Computed values

When NbNiCuAl (No. 216) is calculated with optB86b-vdW, the density of states within about 0.2 eV of the Fermi level is 0.590 states/eV per atom and the mean Fermi velocity is 3.731 10⁵ m/s. We ran HSE on P-site C (C_P) (site 1 of 4) in ordered InP₀.₅As₀.₅ (No. 160) (1 of 12 replaced) (remark: doubtful: it includes the strain energy of another functional's geometry) and found that its substitution energy is 3.92 eV. We ran HSE on Ni-site Li (Li_Ni) in CoNi₂Ga₆ (No. 164) (1 of 8 replaced) and found that its density of states within about 0.4 eV of the Fermi level is 0.379 states/eV per atom. When Co-site Ni (Ni_Co) (site 1 of 2) in C14 Laves phase NbCo₂ (1 of 24 replaced) is calculated with GGA-PBEsol, the substitution energy is 0.00 eV. We ran HISS on the (001) surface of Ba9Ga4 (I4/m) (8.4 Å film) and found that its density of states within about 0.2 eV of the Fermi level is 0.818 states/eV per atom. We ran evGW0@r2SCAN on CuMnGaS₃ (No. 1) and found that its calculated band gap is 1.50 eV. We ran PET-MAD-S 1.6 (machine-learned potential) on a neutral vacant Si site (Va_Si) in Hf₄C₂SiGe (No. 187) (32-site supercell, all Δμ = 0 relative to the elemental phases) and found that its formation energy is 1.59 eV. We ran AM05 on In2TeS (Pmn21) and found that its hole mass (harmonic mean over directions) is 0.442 m_e. When Ca substituting for Mg in Mg2Pt6B (Fm-3m) (1 in 8) is calculated with PET-OMat-S (machine-learned potential), the substitution energy is -0.25 eV. When La₂TeS₂ (No. 70) is calculated with HSEsol, the calculated band gap is 1.80 eV. When ScNbO₄ (No. 65) is calculated with GGA-PBEsol, the volume is 11.8 Å³/atom. When a neutral Cu interstitial in InAl7P5As3 (Cm) (32-atom cell, from the pure elements) is calculated with r2SCAN+D4 (remark: doubtful: it includes the strain energy of another functional's geometry), the formation energy is 2.18 eV. When a neutral vacant Al site (Va_Al) in YSc₂AlO₆ (No. 146) (cell size N_atoms = 40) is calculated with r²SCAN, the net spin moment of the cell is 3 μB and the largest spin moment on one atom is 0.596 μB. We ran r²SCAN on RaNa₂SiS₄ (No. 121) and found that its onset of strong absorption (10 per μm) is 4.513 eV, its reflectance at 589 nm is 13.22 %, its refractive index at 589 nm is 2.143, its extinction coefficient at 589 nm is 0.000, its refractive index at 193 nm is 2.313 and its extinction coefficient at 193 nm is 1.300. We ran r²SCAN on neutral H in an interstitial position (Hᵢ) in Ti₃NTe (No. 63) (cell size N_atoms = 30) and found that its density of states within about 0.4 eV of the Fermi level is 0.649 states/eV per atom. When RuRh₂Pd (No. 166) is calculated with r2SCAN+SOC, the formation energy is 0.02 eV/atom.